DFT results

At the SevenNet-0 (machine-learned potential) level, CoPt5Ni4 [P4/mmm] shows a second-order elastic constant C44 of 102.0 GPa and a polycrystalline Poisson's ratio ν (Hill average) of 0.362. According to MACE-MPA-0 (machine-learned potential), TiPt7 [I4/mmm] has a second-order elastic constant C44 of 90.35 GPa, a polycrystalline Poisson's ratio ν (Hill average) of 0.351, a longitudinal acoustic velocity (polycrystalline average) of 4.351 km s⁻¹, a transverse sound velocity vt of the polycrystalline aggregate of 2.084 km s⁻¹ and a Debye temperature derived from elastic moduli of 280.2 K. According to hybrid DFT (HSE06), Cs3Rb2AuBi2 [R-3m] has a second-order elastic constant C44 of 3.26 GPa, a polycrystalline Poisson's ratio ν (Hill average) of 0.302, a longitudinal acoustic velocity (polycrystalline average) of 1.963 km s⁻¹, a transverse sound velocity vt of the polycrystalline aggregate of 1.045 km s⁻¹ and a Debye temperature derived from elastic moduli of 96.87 K. According to EAM (force field), CoNi5 [P4/mmm] has a second-order elastic constant C44 of 82.48 GPa, a polycrystalline Poisson's ratio ν (Hill average) of 0.301, a longitudinal acoustic velocity (polycrystalline average) of 5.434 km s⁻¹, a transverse sound velocity vt of the polycrystalline aggregate of 2.900 km s⁻¹ and a Debye temperature derived from elastic moduli of 430.0 K. According to MACE-MPA-0 (machine-learned potential), Pt12Ni3Cu [P4/mmm] has a second-order elastic constant C44 of 97.53 GPa and a polycrystalline Poisson's ratio ν (Hill average) of 0.355. According to SevenNet-l3i5+D3(BJ) (machine-learned potential), NbVO5 [P4/nmm] has a second-order elastic constant C44 of 33.70 GPa, a polycrystalline Poisson's ratio ν (Hill average) of 0.303, a longitudinal acoustic velocity (polycrystalline average) of 6.097 km s⁻¹, a transverse sound velocity vt of the polycrystalline aggregate of 3.242 km s⁻¹ and a Debye temperature derived from elastic moduli of 449.6 K. According to GFN1-xTB (tight binding), SiBi4Te7 [P-3m1] has a second-order elastic constant C44 of 38.36 GPa and a polycrystalline Poisson's ratio ν (Hill average) of 0.413. According to EAM (force field), Co2PtNi2 [I4/mmm] has a second-order elastic constant C44 of 95.99 GPa, a polycrystalline Poisson's ratio ν (Hill average) of 0.358, a longitudinal acoustic velocity (polycrystalline average) of 4.606 km s⁻¹, a transverse sound velocity vt of the polycrystalline aggregate of 2.165 km s⁻¹ and a Debye temperature derived from elastic moduli of 320.3 K. According to PET-OMat-S (machine-learned potential), ZrCuGe [P4/nmm] has a second-order elastic constant C44 of 74.29 GPa, a polycrystalline Poisson's ratio ν (Hill average) of 0.252, a longitudinal acoustic velocity (polycrystalline average) of 5.524 km s⁻¹, a transverse sound velocity vt of the polycrystalline aggregate of 3.182 km s⁻¹ and a Debye temperature derived from elastic moduli of 413.1 K. At the DFT-PBEsol level, Sc2TiMnSi2 [P-4m2] shows a second-order elastic constant C44 of 72.01 GPa and a highest spin magnetic moment among all atomic sites of 1.405 μB. At the PET-OMAD-S (machine-learned potential) level, In2Ga2PSb3 [R-3m] shows a second-order elastic constant C44 of 28.85 GPa, a polycrystalline Poisson's ratio ν (Hill average) of 0.353, a longitudinal acoustic velocity (polycrystalline average) of 3.494 km s⁻¹, a transverse sound velocity vt of the polycrystalline aggregate of 1.667 km s⁻¹ and a Debye temperature derived from elastic moduli of 195.1 K. According to PET-OMat-S (machine-learned potential), La4Zn3Ga [R-3m] has a second-order elastic constant C44 of 17.98 GPa, a polycrystalline Poisson's ratio ν (Hill average) of 0.299, a longitudinal acoustic velocity (polycrystalline average) of 3.381 km s⁻¹, a transverse sound velocity vt of the polycrystalline aggregate of 1.810 km s⁻¹ and a Debye temperature derived from elastic moduli of 201.4 K.